The (001) surface of Pd2Al in Pnma (11.7 Å thick film) was studied in HSE06, where its electronic density of states near the Fermi level (within about 0.2 eV) equals 0.333 states/eV per atom.
CaLaGaS4 in P2_1/m was studied in PBEsol, where its ΔH_f equals -1.62 eV/atom.